Computed values

According to DFT (PBEsol), CaMgO$_{2}$ in R3m (4 GPa) has a static dielectric constant κ of 6.7. According to DFT (PBEsol), Cu$_{2}$SrSiS$_{4}$ in I$\bar{4}$2m (biaxial ε$_{∥}$ = +2.4%, (001) plane) (remark: doubtful) has a static dielectric constant κ of 11.6. According to DFT (PBEsol), PbSrTeO$_{6}$ in P312 has a static dielectric constant κ of 11.0. At the DFT (PBEsol) level, PbCO$_{2}$Cl in C2/m (+2% biaxial strain parallel to (010), zero out-of-plane strain) shows a static dielectric constant κ of 27.9. According to DFT (PBEsol), TiBi$_{2}$CaO$_{6}$ in R3 has a static dielectric constant κ of 34.4. According to r2SCAN meta-GGA, SnThLi$_{2}$Se$_{4}$ in P2/m (biaxial ε$_{∥}$ = -1%, (001) plane) (remark: doubtful) has a static dielectric constant κ of 48.7. According to r2SCAN meta-GGA, ZrLiRbF$_{6}$ in P312 (constrained to the RbLiTiF$_{6}$ lattice) has a static dielectric constant κ of 5.7. According to r2SCAN meta-GGA, Al$_{4}$ZnAs$_{4}$S in R3m has a static dielectric constant κ of 10.2. According to r2SCAN meta-GGA, CaSrBa$_{2}$O$_{4}$ in P2/m (sheared by +1.8% between the [100] and [010] axes) has a static dielectric constant κ of 39.0. According to r2SCAN meta-GGA, BaCu2TiO3Se in P1 has a static dielectric constant κ of 11.2. According to DFT (PBEsol), Sc$_{4}$CdP$_{4}$S in R3m has a static dielectric constant κ of 12.5. According to DFT (PBEsol), ilmenite cadmium metastannate (uniaxial strain ε = +0.75% along [11$\bar{2}$0]) (remark: doubtful) has a static dielectric constant κ of 12.9.